First-principles data

An O atom (bonded to 1 In, 1 Ga and 2 Zn; 3.25 Å from the defect) at interstitial H (charge +1; as a hydroxyl; nearest metals In at 2.6 Å, Zn at 2.7 Å, In at 2.7 Å, Ga at 2.7 Å and In at 2.8 Å) in amorphous oxide with a metal composition of In:Ga:Zn = 3:1:1 was studied in HSE06 on r2SCAN geometries (remark: such values missed their lab check; a learned potential made the glass), where its ¹⁷O QCC (C_Q) equals -3.66 MHz.
Within HSE06 on r2SCAN geometries, an O atom (bonded to 1 In, 1 Ga and 1 Zn; 2.71 Å from the defect) at an O vacancy holding one H (charge -1; as H on metal; the missing O was bonded to 2 Ga and 1 Zn; nearest metals Ga at 1.6 Å, Zn at 1.6 Å, Ga at 1.9 Å, Zn at 3.6 Å and Ga at 3.8 Å) in amorphous form of InGaZnO4 (remark: such values missed their lab check; a learned potential made the glass; metals trap two of the electrons, and in HSE06 such forms are almost never as stable as charge +1; includes a lasting rearrangement of the glass) is found to have a ¹⁷O QCC (C_Q) of 3.35 MHz.
Within LAK on r2SCAN geometries, an O atom (bonded to 3 Ga; 2.38 Å from the defect) at an O vacancy holding two H (charge 0; as two H on metals; the missing O was bonded to 3 Ga; nearest metals Ga at 1.8 Å, Ga at 1.8 Å, Ga at 2.5 Å, Ga at 3.1 Å and Ga at 3.5 Å) in amorphous form of Ga2O3 (remark: such values missed their lab check; a learned potential made the glass) is found to have a ¹⁷O QCC (C_Q) of 6.60 MHz.
An O atom (bonded to 2 In and 1 Ga at 1.83 to 2.11 Å) in amorphous In-Ga-Zn oxide (In:Ga:Zn = 2:2:1) (defect-free, quenched sample 8) was studied in DFT-r2SCAN (remark: such values missed their lab check; a learned potential made the glass), where its ¹⁷O QCC (C_Q) equals 6.11 MHz and its quadrupolar asymmetry parameter ηQ equals 0.34.
An O atom (bonded to 2 In and 1 Zn; 2.91 Å from the defect) at interstitial H (charge -1; as H on metal; nearest metals In at 1.7 Å, Zn at 2.8 Å, In at 3.1 Å, Ga at 3.2 Å and Ga at 3.2 Å) in amorphous oxide with a metal composition of In:Ga:Zn = 3:2:1 was studied in DFT-r2SCAN (remark: such values missed their lab check; a learned potential made the glass; usually not the lowest form at this charge; the sign means little, as η is near 1), where its ¹⁷O QCC (C_Q) equals 4.55 MHz and its quadrupolar asymmetry parameter ηQ equals 0.94.
An O atom (bonded to 2 In and 2 Zn at 1.96 to 2.16 Å) in amorphous oxide with a metal composition of In:Ga:Zn = 2:1:2 (quenched, defect-free, sample ID 3) was studied in DFT-r2SCAN (remark: such values missed their lab check; a learned potential made the glass; the sign means little, as η is near 1), where its ¹⁷O QCC (C_Q) equals -2.75 MHz and its quadrupolar asymmetry parameter ηQ equals 0.96.
Within DFT-r2SCAN, an O atom (bonded to 2 In, 1 Ga and 1 Zn at 1.85 to 2.25 Å) in amorphous In-Ga-Zn oxide (In:Ga:Zn = 4:2:3) (defect-free, quenched sample 5) (remark: such values missed their lab check; a learned potential made the glass) is found to have a ¹⁷O QCC (C_Q) of -2.01 MHz and a quadrupolar asymmetry parameter ηQ of 0.52.
An O atom (bonded to 2 In and 2 Zn; 3.44 Å from the defect) at interstitial H (charge -1; as H on metal; nearest metals In at 1.8 Å, Ga at 2.2 Å, Zn at 2.3 Å, In at 3.1 Å and In at 3.3 Å) in amorphous oxide with a metal composition of In:Ga:Zn = 3:1:2 was studied in LAK on r2SCAN geometries (remark: such values missed their lab check; a learned potential made the glass; usually not the lowest form at this charge; the sign means little, as η is near 1), where its ¹⁷O QCC (C_Q) equals -2.36 MHz.
An O atom (bonded to 2 In and 1 Ga; 3.58 Å from the defect) at an O vacancy holding one H (charge +1; as H on metal; the missing O was bonded to 1 In and 3 Ga; nearest metals Ga at 2.0 Å, In at 2.3 Å, Ga at 2.4 Å, Ga at 2.9 Å and In at 3.6 Å) in amorphous oxide of In and Ga in the atomic ratio 1:5 was studied in DFT-r2SCAN (remark: such values missed their lab check; a learned potential made the glass), where its ¹⁷O QCC (C_Q) equals 5.44 MHz and its quadrupolar asymmetry parameter ηQ equals 0.61.
An O atom (bonded to 4 In at 2.12 to 2.22 Å) in amorphous oxide of In and Ga in the atomic ratio 3:1 (quenched, defect-free, sample ID 3) was studied in r2SCAN with semicore states (remark: such values missed their lab check; a learned potential made the glass; the sign means little, as η is near 1), where its ¹⁷O QCC (C_Q) equals 2.45 MHz.
An O atom (neighbours Zn at 2.02 Å (which has 4 O), Zn at 2.04 Å (4 O), In at 2.12 Å (5 O), Zn at 2.21 Å (5 O); 2.69 Å from the defect) at an O vacancy (charge +2; the missing O was bonded to 2 In and 1 Zn; nearest metals Zn at 2.1 Å, In at 2.2 Å, In at 2.3 Å, In at 3.3 Å and Zn at 3.5 Å) in amorphous oxide with a metal composition of In:Ga:Zn = 2:1:3 was studied in HSE06 on r2SCAN geometries (remark: such values missed their lab check; a learned potential made the glass), where its ¹⁷O QCC (C_Q) equals 1.55 MHz and its quadrupolar asymmetry parameter ηQ equals 0.11.
An O atom (bonded to 2 Ga and 1 Zn at 1.83 to 2.03 Å) in amorphous oxide of Ga and Zn in the atomic ratio 1:1 (quenched, defect-free, sample ID 2) was studied in DFT-r2SCAN (remark: such values missed their lab check; a learned potential made the glass; the sign means little, as η is near 1), where its ¹⁷O QCC (C_Q) equals 4.70 MHz and its quadrupolar asymmetry parameter ηQ equals 0.91.
An O atom (bonded to 1 In and 3 Zn; to 4 Zn without the defect; 3.01 Å from the defect) at interstitial H (charge -1; as H on metal; nearest metals Zn at 1.6 Å, Zn at 1.7 Å, Zn at 2.4 Å, Zn at 2.6 Å and Zn at 3.1 Å) in amorphous oxide of In and Zn in the atomic ratio 1:5 was studied in DFT-r2SCAN (remark: such values missed their lab check; a learned potential made the glass; usually not the lowest form at this charge), where its ¹⁷O QCC (C_Q) equals -1.20 MHz and its quadrupolar asymmetry parameter ηQ equals 0.61.
Within HSE06 on r2SCAN geometries, an O atom (bonded to 2 In and 1 Ga at 1.86 to 2.24 Å) in amorphous oxide with a metal composition of In:Ga:Zn = 5:1:3 (quenched, defect-free, sample ID 2) (remark: such values missed their lab check; a learned potential made the glass) is found to have a ¹⁷O QCC (C_Q) of 4.59 MHz.
An O atom (bonded to 3 In and 1 Ga; 2.86 Å from the defect) at an O vacancy holding one H (charge -1; as H on metal; the missing O was bonded to 3 In and 1 Ga; nearest metals In at 1.6 Å, In at 1.7 Å, In at 2.5 Å, In at 3.3 Å and In at 3.4 Å) in amorphous In-Ga-Zn oxide (In:Ga:Zn = 4:1:1) was studied in LAK on r2SCAN geometries (remark: such values missed their lab check; a learned potential made the glass; it may ionize in a larger cell; metals trap two of the electrons, and in HSE06 such forms are almost never as stable as charge +1), where its ¹⁷O QCC (C_Q) equals 2.13 MHz.
An O atom (bonded to 1 In, 1 Ga and 1 Zn at 1.82 to 2.16 Å) in amorphous oxide with a metal composition of In:Ga:Zn = 1:1:2 (quenched, defect-free, sample ID 1) was studied in DFT-r2SCAN (remark: such values missed their lab check; a learned potential made the glass; the sign means little, as η is near 1), where its ¹⁷O QCC (C_Q) equals -4.53 MHz and its quadrupolar asymmetry parameter ηQ equals 0.98.
Within LAK on r2SCAN geometries, an O atom (bonded to 2 In and 2 Zn; to 3 In and 1 Zn without the defect; 2.50 Å from the defect) at an O vacancy (charge 0; the missing O was bonded to 2 In and 1 Zn; nearest metals Zn at 1.7 Å, In at 1.7 Å, In at 2.1 Å, In at 3.2 Å and In at 3.4 Å) in amorphous In-Zn oxide (In:Zn = 1:1) (remark: such values missed their lab check; a learned potential made the glass) is found to have a ¹⁷O QCC (C_Q) of 2.55 MHz.